Computed values

compound  space group  system  theory  remark  mean in-plane tensile surface stress [N/m]
(20-1)-oriented SmK2P2S7 surface  C2, no. 5  top layer S, then SmS3  r2SCAN+rVV10  4f levels left out  0.1
(101)-oriented CuMgAs surface  P4/nmm, no. 129  top layer Mg, then Cu  DFT-r2SCAN  -  -0.4
(111)-oriented Y2CaSe2S2 surface  P2/m, no. 10  top layer S, then CaY2Se2  r2SCAN+rVV10  -  0.7
Sc3SbSe2  C2/c  (131) surface, ending in Sc3SbSe2 over Sc3SbSe2  DFT-r2SCAN  -  1.9
(10-11)-oriented AuPd3Mg4 surface  R-3m, no. 166  top layer half a layer of Au, then Mg  DFT-r2SCAN  -  1.1
Y2BiWO8  Cmmm  (010) surface, ending in 2 O over Y2BiWO4  DFT-r2SCAN  -  1.0
(20-1)-oriented Al2Cu4Ca3 surface  C2/m, no. 12  top layer half a layer of Ca, then Ca and Cu  DFT-r2SCAN  -  0.6
(01-11)-oriented AlCo2Si2 surface  P-3m1, no. 164  top layer Si, then Co  DFT-r2SCAN  -  1.4
(101)-oriented MoTa4C4 surface  I4/m, no. 87  top layer Ta, then C and Ta  DFT-r2SCAN  -  0.9
(102)-oriented Bi2LaLi surface  P4/nmm, no. 129  top layer LiLaBi, then Bi  r2SCAN+rVV10  -  0.4
(001)-oriented Pd2CaAs2 surface  I4/mmm, no. 139  top layer half a layer of Ca, then As  DFT-r2SCAN  -  1.0
(10-10)-oriented TaSc2Ba3O9 surface  P-3m1, no. 164  top layer half a layer of O, then BaScO, 2 O and BaTaO  DFT-r2SCAN  -  0.3